Calculated properties

crystal	space group	theory	volume [Å³/atom]
LiZnGaAs2	P-4m2, tetragonal	r2SCAN	19